First-principles data

GaInPd2ScLa [P2/c], m/n superlattice, m = 2, n = 2 | r²SCAN | cell volume per atom: 21.3 Å³ per atom